compound	symmetry	functional	result
orthorhombic Mg-Cu-Zn compound Mg3CuZn2	Cmmm	r²SCAN	plasma frequency 8.17 eV; rms Fermi velocity 12.3 ×10⁵ m/s; resistivity times mean free path 9.41 ×10⁻¹⁶ Ω m²; lowest plasma frequency 7.94 eV; highest plasma frequency 8.32 eV; resistivity times mean free path along best axis 9.03 ×10⁻¹⁶ Ω m²
monoclinic silver niobium telluride (AgNbTe2)	Cm	r2SCAN+rVV10	plasma frequency 1.66 eV; rms Fermi velocity 3.31 ×10⁵ m/s; resistivity times mean free path 64.8 ×10⁻¹⁶ Ω m²; lowest plasma frequency 0.87 eV; highest plasma frequency 2.32 eV; resistivity times mean free path along best axis 38.6 ×10⁻¹⁶ Ω m²
orthorhombic Y-Zr-Ir compound Y5ZrIr6	Cmmm	r²SCAN	plasma frequency 4.39 eV; rms Fermi velocity 6.10 ×10⁵ m/s; resistivity times mean free path 17.6 ×10⁻¹⁶ Ω m²; lowest plasma frequency 3.15 eV; highest plasma frequency 6.14 eV; resistivity times mean free path along best axis 10.5 ×10⁻¹⁶ Ω m²
cubic Y-In-Ga compound Y12InGa6	Im-3	r²SCAN	plasma frequency 0.82 eV; rms Fermi velocity 0.91 ×10⁵ m/s; resistivity times mean free path 78.9 ×10⁻¹⁶ Ω m²
orthorhombic Y-Au-Ga compound Y2AuGa	Amm2	r²SCAN	plasma frequency 3.51 eV; rms Fermi velocity 4.41 ×10⁵ m/s; resistivity times mean free path 18.5 ×10⁻¹⁶ Ω m²; lowest plasma frequency 1.86 eV; highest plasma frequency 5.29 eV; resistivity times mean free path along best axis 8.81 ×10⁻¹⁶ Ω m²
tetragonal Ca-Mg-Cu compound Ca4Mg3Cu	P4/mmm	r²SCAN	plasma frequency 5.11 eV; rms Fermi velocity 6.16 ×10⁵ m/s; resistivity times mean free path 12.9 ×10⁻¹⁶ Ω m²; lowest plasma frequency 4.93 eV; highest plasma frequency 5.20 eV; resistivity times mean free path along best axis 12.3 ×10⁻¹⁶ Ω m²
tetragonal PdYBC	P4/nmm	r²SCAN	plasma frequency 4.01 eV; rms Fermi velocity 6.73 ×10⁵ m/s; resistivity times mean free path 21.3 ×10⁻¹⁶ Ω m²; lowest plasma frequency 3.96 eV; highest plasma frequency 4.10 eV; resistivity times mean free path along best axis 19.6 ×10⁻¹⁶ Ω m²
tetragonal scandium cobalt silicide (ScCoSi3)	I4mm	r²SCAN	plasma frequency 3.98 eV; rms Fermi velocity 5.52 ×10⁵ m/s; resistivity times mean free path 18.8 ×10⁻¹⁶ Ω m²; lowest plasma frequency 3.43 eV; highest plasma frequency 4.23 eV; resistivity times mean free path along best axis 18.7 ×10⁻¹⁶ Ω m²